DFT-r2SCAN gives Ca2ScNbO6 in R3 an electronic permittivity of 4.40, a lowest optical vibration at Γ of 160 cm⁻¹, a highest vibration at Γ, with the longitudinal shift of 802 cm⁻¹ and a mean frequency of the polar vibrations of 234 cm⁻¹.
G0W0 with spin-orbit coupling gives Rb2Pd in Fm-3m a calculated band gap of 1.69 eV.
G0W0 from r2SCAN, with spin-orbit coupling where it matters, at 300 K gives Bi2TiO5 in Cmc21 (start: r²SCAN, carriers: electrons) a density-of-states mass of the electrons by G0W0 of 0.37 mₑ.
DFT-HSE06 gives HfGe2N4 in P-3m1 a calculated band gap of 2.43 eV.
DFT-HSE06 gives Y5Bi2O6F9 in Aem2 a calculated band gap of 4.57 eV.
perturbation theory (r2SCAN) gives ordered Ga0.25Al0.75As in P-43m an electronic permittivity, as AMSET was given it of 8.9.
r2SCAN+rVV10 predicts that the (100) surface plane of KAuH3 in I4/mmm has a surface energy of 0.31 J/m2.
r2SCAN+rVV10 gives cobaltite (cobalt arsenide sulfide) a density of 6.47 g/cm³, an energy above competing phases of -79 meV/atom and a cohesive energy of 4.22 eV/atom. As measured, CoAsS (Pca21) has a density of 6.33 g/cm³ (cobaltite, from specific gravity).